Calculated properties

optPBE-vdW gives MgScPtCu (space group F-43m, cubic) a heat of formation of -0.72 eV atom⁻¹.